Computed values

ZnInF5·7H2O (space group P-1)
functional: r2SCAN+rVV10 shifted to the HSE06 gap
refractive index at long wavelengths: 1.44
electronic permittivity: 2.08
refractive index at 589 nm: 1.45
birefringence at long wavelengths: 0.021
birefringence at 589 nm: 0.021
Abbe number: 90

monoclinic CsGeICl2 (space group Cm)
functional: r2SCAN+rVV10 shifted to the HSE06 gap
refractive index at long wavelengths: 2.32
electronic permittivity: 5.39
refractive index at 589 nm: 2.77
birefringence at long wavelengths: 0.948
birefringence at 589 nm: 1.780
onset of direct absorption at 1 per μm: 1.42 eV

orthorhombic Rb2O2 (space group Cmce)
functional: r2SCAN shifted to the HSE06 gap
refractive index at long wavelengths: 1.61
electronic permittivity: 2.61
refractive index at 589 nm: 1.64
birefringence at long wavelengths: 0.095
birefringence at 589 nm: 0.106
Abbe number: 29

rhombohedral FrBiS2 (space group R-3m)
functional: r2SCAN+rVV10 shifted to the HSE06 gap
refractive index at long wavelengths: 2.74
electronic permittivity: 7.53
refractive index at 589 nm: 3.06
birefringence at long wavelengths: 0.195
birefringence at 589 nm: 0.290
onset of direct absorption at 1 per μm: 2.58 eV

triclinic Ba8Ga10O5(BO3)12 (space group P-1)
functional: r2SCAN shifted to the HSE06 gap
refractive index at long wavelengths: 1.69
electronic permittivity: 2.85
refractive index at 589 nm: 1.70
birefringence at long wavelengths: 0.050
birefringence at 589 nm: 0.053
Abbe number: 60

rhombohedral Cu3Ni(OH)6Br2 (space group R-3m)
functional: r2SCAN+U shifted to the HSE06 gap
refractive index at long wavelengths: 1.88
electronic permittivity: 3.54
refractive index at 589 nm: 1.94
birefringence at long wavelengths: 0.075
birefringence at 589 nm: 0.103
Abbe number: 19

monoclinic YCuTe2 (space group P2/m)
functional: r2SCAN+rVV10 shifted to the HSE06 gap
refractive index at long wavelengths: 3.26
electronic permittivity: 10.6
refractive index at 589 nm: 4.41
birefringence at long wavelengths: 0.074
birefringence at 589 nm: 0.397
onset of direct absorption at 1 per μm: 1.32 eV

rhombohedral Na2Pb(SeO4)2 (space group R-3m)
functional: r2SCAN shifted to the HSE06 gap with spin–orbit coupling
refractive index at long wavelengths: 1.82
electronic permittivity: 3.33
refractive index at 589 nm: 1.86
birefringence at long wavelengths: 0.005
birefringence at 589 nm: 0.003
Abbe number: 36

cubic NaRa4B3N6 (space group Im-3m)
functional: r2SCAN shifted to the HSE06 gap
refractive index at long wavelengths: 2.01
electronic permittivity: 4.04
refractive index at 589 nm: 2.07
onset of direct absorption at 1 per μm: 3.90 eV
theoretical onset above band gap: 1.40 eV
onset of direct absorption at 10 per μm: 4.37 eV

tetragonal NdSmO2Cl2 (space group P4mm)
functional: r2SCAN shifted to the HSE06 gap
refractive index at long wavelengths: 1.99
electronic permittivity: 3.94
refractive index at 589 nm: 2.02
birefringence at long wavelengths: 0.040
birefringence at 589 nm: 0.042
Abbe number: 43

orthorhombic Sr4N2S (space group Cmcm)
functional: r2SCAN shifted to the HSE06 gap
refractive index at long wavelengths: 2.38
electronic permittivity: 5.69
refractive index at 589 nm: 2.80
birefringence at long wavelengths: 0.134
birefringence at 589 nm: 0.453
onset of direct absorption at 1 per μm: 1.66 eV

tetragonal KTl2Zn2F7 (space group I4/mmm)
functional: r2SCAN shifted to the HSE06 gap
refractive index at long wavelengths: 1.73
electronic permittivity: 3.01
refractive index at 589 nm: 1.77
birefringence at long wavelengths: 0.011
birefringence at 589 nm: 0.014
Abbe number: 32